{"formula": "wurtzite AlN with Ga on 33.3% of the cation sites", "case": "stress-free, one quasi-random Al32Ga16N48 cell", "xc": "r2SCAN+rVV10", "remark": "this method missed its lab check", "high-frequency dielectric constant perpendicular to the c axis": 4.55, "electronic contribution-only relative permittivity ε_∞,33, 3 ∥ c": 4.72}